According to DFT-PBEsol, O_i at the asymmetric Σ17 61.9° (1 -5 5)/(-7 -1 1) GB in fluorite CoSi2 (site ranked 1 of 77 from the most stable by a learned potential, 0.99 solute atoms per nm²) (remark: not checked against measurements; may depend on the cell's size) has an energy change on segregation from the most stable site in bulk CoSi2 (negative for binding) of -1.51 eV.